| Formula | Symmetry | Method | Result |
|---|---|---|---|
| Zn2TeSe | P-4m2 | r2SCAN+rVV10 | sum of the elastic compliance constants s11 and s12 at 0 K 13.6 1/TPa; S13 at 0 K -7.97 1/TPa; S33 at 0 K 21.9 1/TPa |
| rhombohedral ordered ZnTe0.25Se0.75 | R3m, rhombohedral | r2SCAN+rVV10 | sum of the elastic compliance constants s11 and s12 at 0 K 7.94 1/TPa; S13 at 0 K -2.51 1/TPa; S33 at 0 K 10.3 1/TPa |
| Ni2Si | Pnma | r²SCAN | S11 at 0 K 6.29 1/TPa; S22 at 0 K 4.00 1/TPa; S33 at 0 K 4.20 1/TPa; S12 at 0 K -1.81 1/TPa; S13 at 0 K -1.86 1/TPa; S23 at 0 K -1.13 1/TPa |
| hexagonal Sr6GaN5 | P63/mcm, hexagonal | r²SCAN | sum of the elastic compliance constants s11 and s12 at 0 K 6.31 1/TPa; S13 at 0 K -1.34 1/TPa; S33 at 0 K 8.12 1/TPa |
| chalcopyrite CuAlTe2 | - | r2SCAN+rVV10 | sum of the elastic compliance constants s11 and s12 at 0 K 13.8 1/TPa; S13 at 0 K -8.00 1/TPa; S33 at 0 K 21.6 1/TPa |
| L10 MnIr | - | r²SCAN | sum of the elastic compliance constants s11 and s12 at 0 K 3.05 1/TPa; S13 at 0 K -1.55 1/TPa; S33 at 0 K 4.70 1/TPa |
| tetragonal ordered Zr0.5Ti0.5N | P4/mmm, tetragonal | r²SCAN | sum of the elastic compliance constants s11 and s12 at 0 K 1.63 1/TPa; S13 at 0 K -0.36 1/TPa; S33 at 0 K 1.96 1/TPa |
| VMoO5 | P4/n | r2SCAN+U+rVV10 | sum of the elastic compliance constants s11 and s12 at 0 K 10.6 1/TPa; S13 at 0 K -7.12 1/TPa; S33 at 0 K 39.7 1/TPa |